Computed values

| Compound | Symmetry | Case | Functional | Remark | Result |
|---|---|---|---|---|---|
| Y8GeAs4S3 | R-3m | neutral sulfur vacancy, 32 atoms per supercell | HISS | - | D(E) averaged from about 0.4 eV below to about 0.4 eV above EF 0.225 states/eV per atom |
| Mg2Sc6C | Fm-3m | neutral scandium vacancy, 36 atoms per supercell | DFT (LDA) | - | D(E) averaged from about 0.4 eV below to about 0.4 eV above EF 1.261 states/eV per atom |
| Ir2Rh9Pt | P4/mmm | substitutional palladium on the platinum site, 1-in-4 replacement | HSEsol | - | D(E) averaged from about 0.4 eV below to about 0.4 eV above EF 0.913 states/eV per atom |
| Hf4RhAu | P4/mmm | substitutional titanium on the hafnium site (13-fold site), 1-in-16 replacement | r2SCAN+SOC | - | D(E) averaged from about 0.4 eV below to about 0.4 eV above EF 0.557 states/eV per atom |
| FeNb2S6 | C2/m | - | DFT-PBEsol | - | D(E) averaged from about 0.4 eV below to about 0.4 eV above EF 0.387 states/eV per atom; electron spin polarization in an energy window around EF -52.13 %; maximum local spin moment 2.421 μB |
| TiNb4TaC6 | P1 | neutral Nb vacancy (site 4 of 4), 36-atom cell | BEEF-vdW | - | D(E) averaged from about 0.4 eV below to about 0.4 eV above EF 0.311 states/eV per atom |
| PuH2 | Fm-3m | W substituting for Pu, 1 in 8 | DFT (r2SCAN) | not the ground state | D(E) averaged from about 0.4 eV below to about 0.4 eV above EF 0.880 states/eV per atom; electron spin polarization in an energy window around EF 80.20 %; net spin magnetic moment per cell 39.56 μB; maximum local spin moment 5.396 μB |
| La4AgZn3 | P4/mmm | Pd substituting for Ag, 1 in 4 | DFT (r2SCAN) | - | D(E) averaged from about 0.4 eV below to about 0.4 eV above EF 0.897 states/eV per atom |
| ScAu4Zn3 | P4/mmm | neutral scandium-on-zinc antisite defect (site 1 of 3), 32 atoms per supercell | DFT-PBEsol | - | D(E) averaged from about 0.4 eV below to about 0.4 eV above EF 0.430 states/eV per atom |
| ordered PtS0.8Se1.2 | P3m1 | substitutional niobium on the platinum site (site 4 of 5), 20% Nb doping | rVV10 | - | D(E) averaged from about 0.4 eV below to about 0.4 eV above EF 0.295 states/eV per atom |
| YZnNiGe2 | I-4m2 | La substituting for Y, 1 in 5 | r2SCAN+SOC | - | D(E) averaged from about 0.4 eV below to about 0.4 eV above EF 0.252 states/eV per atom |
| NbPd4 | I4/m | neutral niobium vacancy, 40 atoms per supercell | HSE12s | - | D(E) averaged from about 0.4 eV below to about 0.4 eV above EF 0.533 states/eV per atom |
| Mg3Sc9O2 | P-3m1 | - | hybrid DFT (HSE06) | - | D(E) averaged from about 0.4 eV below to about 0.4 eV above EF 0.659 states/eV per atom |
| ordered In0.5Ga0.5Sn | P4/mmm | substitutional cadmium on the gallium site, 1-in-8 replacement | DFT-PBEsol | doubtful: the cells may differ in a second way, such as a distortion that only some of them made, so their differences needn't come from the stated change | D(E) averaged from about 0.4 eV below to about 0.4 eV above EF 0.470 states/eV per atom |
| V2MoB6 | P6/mmm | - | mBEEF | - | D(E) averaged from about 0.4 eV below to about 0.4 eV above EF 0.374 states/eV per atom |
| InSn5GaBi | P4/mmm | - | DFT-PBEsol | - | D(E) averaged from about 0.4 eV below to about 0.4 eV above EF 0.546 states/eV per atom |
| Ag3Al | C2/m | substitutional cadmium on the aluminum site, 1-in-8 replacement | DFT (r2SCAN) | - | D(E) averaged from about 0.4 eV below to about 0.4 eV above EF 0.269 states/eV per atom |
| Ti4W4Co4Ni3Pt | Immm | - | DFT (r2SCAN) | - | D(E) averaged from about 0.4 eV below to about 0.4 eV above EF 0.934 states/eV per atom; mixing enthalpy with respect to Pmmm TiWCoPt and Pmmm TiWCoNi 5.182 meV per atom |
| PdF5 | C2/c | - | r2SCAN+rVV10 | - | D(E) averaged from about 0.4 eV below to about 0.4 eV above EF 0.822 states/eV per atom |
| FePdNi2B2 | Fmm2 | - | DFT (LDA) | - | D(E) averaged from about 0.4 eV below to about 0.4 eV above EF 0.784 states/eV per atom; electron spin polarization in an energy window around EF -30.37 %; maximum local spin moment 1.937 μB |
| Sr2Au4ZnAl3 | P-4m2 | substitutional silver on the gold site (site 2 of 3), 25% Ag doping | DFT (LDA) | - | D(E) averaged from about 0.4 eV below to about 0.4 eV above EF 0.510 states/eV per atom |
| Hf2AlGe4 | P-4m2 | substitutional niobium on the hafnium site, 1-in-8 replacement | SG4 | - | D(E) averaged from about 0.4 eV below to about 0.4 eV above EF 0.268 states/eV per atom |
| Fe2Co3 | I4/mmm | - | WC | - | D(E) averaged from about 0.4 eV below to about 0.4 eV above EF 0.908 states/eV per atom; electron spin polarization in an energy window around EF -58.36 %; maximum local spin moment 2.585 μB |
| WPt6Cu | P4/mmm | substitutional gold on the copper site, 1-in-4 replacement | DFT-PBEsol | - | D(E) averaged from about 0.4 eV below to about 0.4 eV above EF 0.730 states/eV per atom |